First-principles data

Crystal  Symmetry  System  Functional  Remark  Result
ceria (CeO2)  Fm-3m  interstitial Ag, with the pure elements as reservoirs  r²SCAN with HSE06 band edges  a lower state may be missing; not checked against measurements  ΔH<sub>f</sub> (E<sub>F</sub> = E<sub>VBM</sub> + E<sub>g</sub>/2) 2.83 eV; most stable charge state with the Fermi level at midgap 1 e
amorphous Al2O3 on amorphous InGaZn4O7  -  added Zn atom (bonded to 4 O at 1.92 to 2.00 Å; 5.2 Å into the amorphous Al2O3 from the interface) at Zn on Al's site (charge -1; 5.2 Å into the amorphous Al2O3 from the interface) in a stack  HSE06 ΔSCF  atoms' shifts narrowly missed their lab check; one small model of the interface  core-level Zn 2p3/2 binding energy (on a scale that puts the mean O 1s line of the amorphous Al2O3 at 531 eV, calibrated to one measured line of each element) 1021.45 eV
Re  P63/mmc  free-standing 2.9 nm thick (0001) film, 13 atomic layers  DFT-r2SCAN  a lower magnetic state may have been missed  N(E<sub>F</sub>) 0.699 states/(eV atom)
HBr/AlN(10-10)-(OH,H) with one OH on every top Al and one H on every top N  -  coverage 1.08 per nm², intact  HSE06-D3//r²SCAN+rVV10  not checked against measurements; the surface is metastable, as it has a lower form; at best metastable, as a reacted form is lower in r2SCAN+rVV10  ΔE<sub>ads</sub> (negative means binding) -0.30 eV
Ta<sub>4</sub>N<sub>5</sub> (tantalum nitride)  #87  one O atom captured by the Ta monovacancy, O next to 3 Ta and 1 N, host N displaced off the lattice sites  r²SCAN+rVV10 on rescaled r²SCAN geometries  not checked against measurements  interstitial O–vacancy binding energy without zero-point correction (positive = attractive) 0.67 eV; energy released when the vacancy captures an interstitial O atom (positive if exothermic, with r²SCAN zero-point correction) 0.70 eV
homogeneous gas reaction in which Pt(CH<sub>2</sub>CHCH<sub>2</sub>)<sub>2</sub> oxidatively adds H<sub>2</sub>O to afford PtH(CH<sub>2</sub>CHCH<sub>2</sub>)<sub>2</sub>(OH)  -  -  CCSD(T)//ωB97X-D3(BJ)  the same calculation in ωB97M-V missed its lab check on transition metals' reaction enthalpies; the path may end in a higher isomer of the product  ΔH<sub>rxn</sub> at 298 K 113.1 kJ mol⁻¹
one O<sub>2</sub> molecule + free-standing holey graphene (six-atom ring vacancy, 6 rim atoms each decorated with a single H)  -  at the transition state for passing through  r²SCAN+rVV10  -  pore expansion ⟨Δr<sub>∥</sub>⟩ (mean in-plane displacement of the nearest atoms, positive away from the guest) 0.06 Å; maximum displacement d<sub>max</sub> of any atom in the sheet 0.86 Å; deformation energy E<sub>def</sub> of the sheet 0.28 eV; net spin moment 1.85 μB
CH<sub>3</sub>OH adsorbed on the Ru(0001) surface precovered with 5.9 × 10^14 CO/cm²  -  1.02 nm² cell  r²SCAN+rVV10//rev-vdW-DF2  the same calculation in rev-vdW-DF2 missed its lab check on clean surfaces  binding energy to the surface (negative if bound) -1.21 eV; E<sub>ads</sub> − E<sub>ads</sub>(clean surface), positive if weaker -0.30 eV
amorphous In-Ga oxide (In:Ga = 1:2)  -  O atom (bonded to 1 In and 3 Ga at 1.91 to 2.16 Å), defect-free, quenched sample 7  HSE06 on r²SCAN geometries  such values missed their lab check; a learned potential made the glass  ¹⁷O QCC (C_Q) -3.43 MHz
2H-CdS (P6₃mc) doped with Cl at 6.25% of the S sites (1.2×10²¹ Cl per cm³)  -  periodic array of neutral dopants, at the undoped r2SCAN+rVV10 lattice, no spin-orbit coupling  DFT-r2SCAN  not checked against measurements  height of the Fermi level above the conduction band bottom in the undoped crystal with the same free-electron density and a uniform neutralising background 1.357 eV
diffusion of O along the Σ9 (114)[1-10] symmetric tilt grain boundary of fcc Au  -  -  DFT-r2SCAN  this method missed its lab check  Q = E<sub>f</sub> + E<sub>m</sub> along [1-10] (E<sub>f</sub> = 0 if no defect must form) 0.26 eV; Q = E<sub>f</sub> + E<sub>m</sub> along [22-1] (E<sub>f</sub> = 0 if no defect must form) 0.74 eV; activation energy in the easiest direction minus the bulk value -0.30 eV; ΔQ + E<sub>seg</sub> for the direction of lowest activation energy, with ΔQ = Q<sub>gb</sub> − Q<sub>bulk</sub> -0.74 eV
Ga_As centre near the interface of HfO<sub>2</sub>-capped GaAs(110)  -  5.2 Å into the GaAs from interface 1, the upper (110) face of GaAs against HfO2, at a site bonded to 4 Ga  TASK  one site in one model; one charge is only metastable; its depth differs with its charge; the same calculation in HSE06 missed its lab check  energy of the +2/+1 transition level relative to the valence-band edge of GaAs -0.35 eV
splitting of chemisorbed CH<sub>3</sub>Cl into adsorbed CH<sub>3</sub> and a chlorine adatom on Al-terminated Ni<sub>2</sub>Al<sub>3</sub>(10-11)  -  -  r²SCAN+rVV10//rev-vdW-DF2  the same calculation in rev-vdW-DF2 missed its lab check  energy barrier for the surface reaction from the adsorbed initial state 0.18 eV; E<sub>TS</sub> relative to the gas-phase reactant -0.31 eV
gas-phase protolytic ligand exchange between RuCl4 and CH3CH(CH3)OH forming Ru(CH3CH(CH3)O)Cl3 and HCl  -  -  ωB97X-D3(BJ)  a ground state's spin is unsure  Ru–Cl interatomic distance for the bond that reacts in the first reactant 2.16 Å; Mayer bond index for the Ru-Cl bond that reacts in the first reactant 1.10; Ru Hirshfeld charge (first reactant) 0.51 e
near-interface O vacancy in HfO<sub>2</sub>/SiO<sub>2</sub>/strained Si<sub>0.75</sub>Ge<sub>0.25</sub>(001) (in-plane lattice constant of Si)  -  1.2 Å into the amorphous SiO2 from interface 1, the upper (001) face of Si0.75Ge0.25 against SiO2, total charge 0, reaction: Si-Si + H2O → Si-OH + H-Si  HSE06 + transition-state theory with a kT/h prefactor  one path at one site in one model; may include a change elsewhere in the stack; not checked against measurements  decadic logarithm of the forward rate constant in 1/s, corrected for zero-point energy, at 125 °C 6.3; decadic logarithm of the forward rate constant in 1/s, corrected for zero-point energy, at 400 °C 9.2; zero-point-corrected log10 of the reverse reaction rate in s⁻¹ at 125 °C -21.0; zero-point-corrected log10 of the reverse reaction rate in s⁻¹ at 400 °C -6.9
the aqueous cleavage of the Si-O bond of Si(OH)3-OH by acid hydrolysis with H3O⁺  -  no further explicit waters, etchant at 1 mol/L, associative path  ωB97M-V/C-PCM//B3LYP-D4  this method missed its lab check; with so few waters the barrier may be far off  activation free energy at 25 °C (largest rise from the reactants or any earlier minimum) 39.1 kJ mol⁻¹; log10 of the reaction rate per bond in 1/s from the Eyring equation at 25 °C with 1 M etchant 5.9
Cu  Fm-3m  cleavage through a sheet of Ni on Cu sites in the (100) plane, 3.92 Ni per nm² or 1 per 4 primitive cells of the plane, neutral cell, cut between atomic planes 1.79 Å apart  DFT-r2SCAN  not checked against measurements  relaxed W<sub>sep</sub> (total for the two surfaces) 3.72 J/m^2
surface step Rh(CH<sub>2</sub>CHCH<sub>2</sub>)(CO)<sub>2</sub>* + O* → Rh(CO)<sub>2</sub>* + CH<sub>2</sub>CH(CH<sub>2</sub>)O* on the (100) face of rhodium  -  -  RPBE//rev-vdW-DF2  the saddle is only one stage's, and another may be higher; a much lower path may exist; DFT didn't follow the whole path  transition-state energy relative to the separately adsorbed reactants 1.22 eV
a Si vacancy with added 3 H near the interface of SiO2 on 4H-SiC(11-20)  -  2.3 Å into the 4H-SiC from interface 1  DFT-r2SCAN  one site in one model; the defect moves or rebonds away from this site; its rebonding leaves an atom further out short of a bond; not checked against measurements  reaction energy of defect passivation against molecular H<sub>2</sub>, with the Fermi level half the band gap above the 4H-SiC valence band edge (positive if endothermic, negative if exothermic) -4.26 eV
amorphous phase of In-Ga-Zn-O with 1:4:1 cation stoichiometry  -  Zn atom (bonded to 4 O at 1.90 to 1.99 Å), defect-free, quenched sample 7  DFT-r2SCAN  such values missed their lab check; a learned potential made the glass  ⁶⁷Zn quadrupolar coupling constant C_Q -16.5 MHz; EFG asymmetry parameter η 0.83
α-cristobalite SiO2(101) with 4.9 single silanols per nm²  -  band of the O-H stretch of weakly hydrogen-bonded OH bonded to Al and Si (one mode per cell) at the reacting site before the step Al-O-H* + HfCl4 → Al-O-HfCl3* + HCl (earlier: AlMe3 monomer binds at O-H and loses Me as CH4, then H2O replaces the grafted group's Me with OH, releasing CH4 (twice)), 1.6 nm² cell  r²SCAN+rVV10  -  mean bond length ⟨r⟩ of the stretching bonds 0.976 Å; k<sub>∥</sub> (Cartesian, interatomic, along the bond) 43.8 eV/Å²; length of the H···O hydrogen bond 2.33 Å
O vacancy with added 2 H near the interface of SiO2 on Si(001) (model 3)  -  1.8 Å into the amorphous SiO2 from interface 1  TASK  one site in one model; one charge is only metastable; the passivant doesn't stay bonded at the defect; its depth differs with its charge; the same calculation in HSE06 missed its lab check  thermodynamic charge-state transition energy (+2/0) from the top of the silicon valence band -1.83 eV; thermodynamic charge-state transition energy (+1/0) from the top of the silicon valence band -3.93 eV
monoclinic HfO<sub>2</sub>  -  substitutional In on the Hf site next to an interstitial Cu atom, in its lowest form at each charge  DD-r²SCAN  not checked against measurements  lowest eigenvalue of the elastic dipole tensor in charge state 0 (positive for lattice expansion) 7.3 eV; median of the three elastic dipole tensor eigenvalues for the defect with charge 0 (positive when the crystal tends to expand) 9.4 eV; elastic dipole tensor, max. principal value (q = 0, > 0 for expansion) 14.4 eV
Ti<sub>2</sub>AlC (titanium aluminum carbide)  #194  one He atom captured by the Ti monovacancy  r²SCAN+rVV10 on rescaled r²SCAN geometries  not checked against measurements; the lone vacancy reconstructs, with one Al atom moved from its own site to a site of Ti  log10 of the vacancy concentration per host atom required to trap 50% of the He at 100 °C -26.0; log10 of the vacancy concentration per host atom required to trap 50% of the He at 400 °C -14.7; log10 of the vacancy concentration per host atom required to trap 50% of the He at 800 °C -9.4